Calculated properties

Formula & System & Functional & Remark & Energy required for removal at the least strongly held site found, any ligands being taken from the surface [eV] \\
\hline
4H-SiC(0001) (top Si atoms each bonded to one H) after replacing 6.1 H/nm² with I & removal of one surface atom as SiI4(g), cell area 0.98 nm² & HSE06//r2SCAN+rVV10 & not checked against measurements; an upper bound; on the hexagonally stacked one of this polytype's two terraces & 6.29 \\